Calculations on a free-standing 2D crystal of WSeTe with PBE yield a direction-averaged hole mass mh (harmonic mean) of 0.523 m0 and a mean in-plane stiffness (2D Young's modulus) of 100.6 N/m.
With PBEsol, we obtain for Cs4CdAsP [R3m] a direction-averaged hole mass mh (harmonic mean) of 1.132 m0, an arithmetic mean of the Voigt and Reuss shear moduli of 5.85 GPa, a Hill-averaged Young's modulus of 15.30 GPa, an elastic stiffness coefficient c11 of 22.51 GPa and an elastic stiffness coefficient c12 of 9.29 GPa.